First-principles data

Q: What does r2SCAN+rVV10 give for In2GaPuI6 in R3?
A: The magnitude of the Pu spin magnetic moment with spin-orbit coupling is 4.76 Bohr magnetons.

Task: estimate the r2SCAN result for Fe3NiPt6 in P21/m.
Answer: magnitude of the Ni spin magnetic moment with spin-orbit coupling 0.95 Bohr magnetons, magnitude of the Pt spin magnetic moment with spin-orbit coupling 0.43 Bohr magnetons and net spin magnetisation including spin-orbit coupling 13.22 μB per formula unit